Computed values

## free-standing (001) slab of tetragonal (P42/nmc) ZrO2 with 6 cation layers, indexed with a = 3.6 Å, b = 3.6 Å, c = 5.2 Å, coverage of 4 H2O per 26 Å² on each surface
r²SCAN on r²SCAN+rVV10 geometries results
remark: the same calculation in r2SCAN+rVV10 missed its lab check; it may have no barrier to the lower form; only metastable
surface energy (mean of both faces, relative to the crystal and free H2O at 0 K): -0.80 J/m2
energy change from the bare film (per H2O taken up, negative if favorable): -0.879 eV

## tetragonal (P42/nmc) Hf0.5Zr0.5O2 with Ca on 6.25% of the cation sites and W on 6.25% of the cation sites, stress-free, one quasi-random Hf14Zr14Ca2W2O64 cell
r²SCAN+rVV10 results
remark: the tetragonal cell is distorted, and is tetragonal only on average
effective coordination number of Ca: 7.5
mean bond length of Ca: 2.354 Å
effective coordination number of Hf: 6.4
mean bond length of Hf: 2.128 Å
effective coordination number of Zr: 6.5
mean bond length of Zr: 2.145 Å

## SiCl3(OH)(g) dissociating to SiCl3(g) and OH(g)
B2GP-PLYP-D3(BJ)//ωB97X-D3(BJ) results
remark: not checked against measurements
bond dissociation energy at 0 K: 5.46 eV

## Ir2Al9 (space group P21/c)
optB88-vdW//rev-vdW-DF2 results
remark: not checked against measurements
harmonic free energy of formation at 200 °C: -0.542 eV/atom
harmonic free energy of formation at 300 °C: -0.540 eV/atom
harmonic free energy of formation at 400 °C: -0.537 eV/atom

## AlN (space group P63mc, #186), ordered alloy with zinc at a site fraction x = 1/8 on the aluminum sublattice, wurtzite, charge-neutral Al7ZnN8 supercell, space group P3m1, (10-10)[-12-10] shear, other stress components relaxed
r²SCAN results
volume change (at 1.4% shear strain): 0.0 %
volume change (at 3.5% shear strain): 0.0 %
volume change (at 7% shear strain): -0.2 %
volume change (at 10.5% shear strain): -0.4 %
volume change (at 14% shear strain): -0.8 %
volume change (at 17.5% shear strain): -1.3 %

## bilayer van der Waals heterostructure of PtS2 on GaS in the antiparallel AbbA CbA configuration, anion positions in capital letters, lowest plane first, strained to remove the lattice mismatch
HSE06 on r²SCAN+rVV10 geometries results
remark: not checked against measurements
calculated band gap: 2.22 eV

## clean (111) surface of Cu2O, surface O atom (bonded to 3 Cu; level with the surface's top heavy atom; one of 4 alike)
r²SCAN on r²SCAN+rVV10 geometries results
remark: another termination may be more stable; the surface is metastable, as it has a lower form
Bader charge of O (ground state): -1.03 e
Bader charge of O (with the core hole, counting its charge): -0.69 e

## amorphous InGaZnO4 of low density (4.75 g/cm³), O atom (bonded to 1 Ga and 2 Zn; 3.64 Å from the defect) at interstitial H (charge -1; as a hydroxyl; nearest metals Zn at 2.5 Å, In at 2.9 Å, Ga at 3.3 Å, Ga at 3.4 Å and Zn at 3.6 Å)
r²SCAN results
remark: such values missed their lab check; a learned potential made the glass; it may ionize in a larger cell; metals trap two of the electrons, and in HSE06 such forms are almost never as stable as charge +1
quadrupole coupling C_Q of ¹⁷O: 5.56 MHz
field-gradient asymmetry η: 0.32

## second intermediate species formed as HF splits the silicon–nitrogen bond of Si(NH2)3-NHSi(CH3)3 (a cluster mimicking SiCN) in aqueous solution, 3 further explicit waters, etchant at 1 mol/L, associative path; at this point: adduct
ωB97M-V/SMD//B3LYP-D4 results
Si-N Wiberg bond order (bond to the leaving group): 0.55
intrinsic atomic orbital charge on the central Si: 1.78 e
intrinsic atomic orbital charge on the leaving N: -0.97 e
Si-F Wiberg bond order (new bond): 0.50

## TaP (space group I41md, #109), freestanding 1.74 nm (112) film, 16 at. layers, dissimilar faces, top Ta-term., T = 300 K, I ∥ [1-10], atomic-sphere-projected
r²SCAN results
remark: magnetic here, unlike the bulk, perhaps spuriously; functionals differ widely on its moments
share of the ballistic conductance (layer 1 from the top, Ta): 27.0 %
share of the ballistic conductance (layer 2 from the top, P): 1.8 %
share of the ballistic conductance (layer 3 from the top, Ta): 10.6 %
share of the ballistic conductance (layer 4 from the top, P): 0.9 %
share of the ballistic conductance (layer 5 from the top, Ta): 7.8 %
share of the ballistic conductance (layer 6 from the top, P): 0.6 %

## Ti on W's site beside a vacancy of S in free-standing monolayer 2H-WS2
r²SCAN+rVV10 + SOC results
remark: such values missed their lab check
transition level above valence band (0/-1): 0.52 eV
transition level below conduction band (0/-1): 1.20 eV
transition level relative to the vacuum level (0/-1): -5.21 eV
transition level above valence band (-1/-2): 1.57 eV
transition level below conduction band (-1/-2): 0.14 eV
transition level relative to the vacuum level (-1/-2): -4.15 eV

## Y,Ta co-doped antipolar orthorhombic Pbca HfO2 with 12.5% Y and 12.5% Ta on the cation sites, relaxed lattice parameters and positions (zero stress), one Hf24Y4Ta4O64 SQS, no configurational averaging
GGA-PBEsol results
remark: not checked against measurements
shortest edge of the pseudocubic cell: 5.012 Å
middle edge of the pseudocubic cell: 5.069 Å
longest edge of the pseudocubic cell: 5.228 Å

## gaseous SeI4, name: selenium tetraiodide
ωB97M-V//ωB97X-D3(BJ) results
change in the cation's energy on relaxing from the neutral's geometry (the cation is rearranged): -1.06 eV
change in the anion's energy on relaxing from the neutral's geometry (the anion is rearranged): -1.14 eV

## clean (110) surface of RuAl, C atom (in C14H17Ru; bonded to 3 H and C; one of 2 alike) of reacted Ru(EtCp)2 (split into C14H17Ru (on Al and Ru) and H (on Ru)), adsorbed at a surface density of 1.00 × 10¹⁴ per cm²
PBEsol ΔSCF on r²SCAN+rVV10 geometries results
remark: its lab check passed, but had no case like this; other products may be lower; the hole is probably overscreened in this small cell
core-level C 1s binding energy (from the Fermi level, calibrated to one measured line): 285.10 eV

## gas-phase reaction PdCl2(cod) → PdCl(cod) + Cl, cod: 1,5-cyclooctadiene
CCSD(T)//PBE0-D3(BJ) results
remark: not checked against measurements
bond dissociation enthalpy at 298 K: 286.4 kJ/mol

## Ru (space group Fm-3m, #225), (111) coherent twin boundary, 3% compressive strain normal to the plane, including the work done against the constant normal stress
LDA on r²SCAN geometries results
remark: not checked against measurements
fault energy: -345 mJ/m²

## the gas-phase reaction Ge(NEtMe)4 → Ge(NEtMe)3 + NEtMe
a collision-limit estimate on r²SCAN-D4//PBE0-D3(BJ) results
remark: not checked against measurements
log10 of an upper bound on the high-pressure rate constant in s⁻¹ (200 °C): -7.3
log10 of an upper bound on the high-pressure rate constant in s⁻¹ (300 °C): -2.3
log10 of an upper bound on the high-pressure rate constant in s⁻¹ (400 °C): 1.2

## MoCl5(g) + 13/4 SiH3Cl(g) → MoSi2(s) + 5/4 SiCl4(g) + 13/4 H2(g) + 13/4 HCl(g)
CCSD(T) with measured sublimation enthalpies and rev-vdW-DF2's formation energy of the solid results
reaction enthalpy at 298 K: -4.50 eV

## reaction Rh(MeCp)* → Rh(cyclo[C(CH2)CHCHCHCH])* + H* on Rh(211)
optB88-vdW//rev-vdW-DF2 results
remark: the same calculation in rev-vdW-DF2 missed its lab check
activation barrier from the adsorbed reactant: 0.62 eV

## polar Pca2₁ ZrO2 with anion-site N at 3.12% and charge-compensating O vacancies at 1.56% of the O sites, Zr32O61N2 cell, film with (001) orientation at -2% equibiaxial strain
LDA results
remark: not checked against measurements
calculated band gap (counting any defect levels): 3.30 eV

## gaseous NbOF, name: fluorooxoniobium
ωB97M-V//ωB97X-D3(BJ) results
remark: not checked against measurements; a ground state's spin is unsure
adiabatic electron affinity: 1.40 eV
anion vertical detachment energy: 1.57 eV

## polar orthorhombic (Pca21) ZrO2 with In on 6.25% of the cation sites and compensating vacancies on 1.56% of the O sites, (111) film at +2% biaxial strain, one quasi-random Zr30In2O63 cell, single domain, axis 1 the long one and 3 along the polarization as counted from fluorite
GGA-PBEsol results
remark: not checked against measurements
piezoelectric constant d33,f of a clamped film (along its normal): 0.19 pm/V

## regular Hf-O bond near the interface of HfO2 on Si(001), 1.7 Å into the amorphous HfO2 from interface 1, the upper (001) face of Si against HfO2, total charge 0, reaction: among the atoms of Hf-O + H2, a step that breaks Si-O and H-H and forms Si-H, O-Hf and O-H
r²SCAN+rVV10 results
remark: one path at one site in one model; an end point may not be fully relaxed; the path dips below its start; not checked against measurements
reaction energy (final less initial state): 1.36 eV

## 1T-HfS2 (space group P-3m1), interstitial C
r²SCAN+rVV10 with HSE06 band edges results
remark: a lower state may be missing; a further charge may be stable
highest stable charge: 4 e
lowest stable charge: -2 e